Relaxed structures from a DFT study of the aqueous oxidation of the Si-C bond of Si(OH)2F-CH3 (a cluster model of a low-k organosilicate) by H2O2 with F⁻; 3 further explicit waters, its parts already together, multistep oxidation

They can include metastable forms and fragments. Learned potentials proposed many of the starting structures.

The reactants' complex (1 C, 2 F, 13 H, 7 O and 1 Si atoms, charge -1, singlet), relaxed in B3LYP-D4 in a continuum of water:
24
pbc="F F F"
O -1.239 -0.39 -1.386
Si -1.25 1.085 -0.713
O -0.543 1.125 0.766
F -0.287 2.071 -1.584
C -2.95 1.785 -0.745
O 1.014 -2.377 1.17
O 2.322 -1.891 1.543
F 0.823 -1.858 -1.294
O -0.863 -0.886 2.446
O 2.228 0.715 0.901
O 2.628 -0.023 -1.722
H -0.417 -0.977 -1.35
H -0.753 0.392 1.417
H -3.623 1.181 -0.115
H -2.951 2.817 -0.36
H -3.353 1.795 -1.77
H 0.961 -2.205 0.17
H 2.262 -0.904 1.378
H -0.207 -1.492 2.013
H -1.715 -1.345 2.384
H 1.275 0.953 0.892
H 2.441 0.568 -0.053
H 1.941 -0.739 -1.627
H 2.255 0.601 -2.362

The products' complex (1 C, 2 F, 13 H, 7 O and 1 Si atoms, charge -1, singlet), relaxed in B3LYP-D4 in a continuum of water:
24
pbc="F F F"
O 0.645 0.378 -2.414
Si -0.537 -0.605 -1.923
O -1.835 0.079 -1.26
F -1.085 -1.312 -3.266
C -0.635 -2.764 -0.262
O 1.916 -0.704 0.971
O 0.117 -1.765 -0.966
F -1.652 1.231 0.938
O -0.22 -0.141 2.616
O 0.043 3.164 0.577
O 2.015 1.609 -0.539
H 1.186 0.882 -1.728
H -1.765 0.548 -0.354
H 0.069 -3.349 0.345
H -1.145 -3.434 -0.971
H -1.38 -2.296 0.399
H 1.205 -0.499 1.627
H -0.331 3.777 -0.073
H 1.43 -1.165 0.257
H -0.022 0.447 3.36
H -0.655 2.462 0.709
H 1.349 2.215 -0.129
H 2.078 0.844 0.085
H -0.793 0.399 2.002

An intermediate (1 C, 2 F, 13 H, 7 O and 1 Si atoms, charge -1, singlet), relaxed in B3LYP-D4 in a continuum of water:
24
pbc="F F F"
O 0.655 -1.498 -0.161
Si -0.994 -1.226 -0.296
O -1.864 -0.588 1.026
F -1.272 -2.797 0.364
C -1.893 -1.624 -1.889
O -0.729 0.6 -0.71
O -0.079 0.854 -1.98
F 2.62 2.391 0.855
O 2.446 0.515 -1.021
O 0.328 2.027 1.232
O -0.229 0.168 3.127
H 1.263 -0.776 -0.411
H -2.114 0.342 0.916
H -1.845 -0.826 -2.641
H -1.496 -2.55 -2.335
H -2.955 -1.814 -1.655
H 0.881 0.82 -1.745
H 0.495 -0.46 3.272
H 3.239 0.348 -1.552
H 2.678 1.217 -0.369
H 1.537 2.225 1.05
H -0.053 1.518 0.443
H 0.208 1.408 2.002
H -0.826 -0.275 2.477
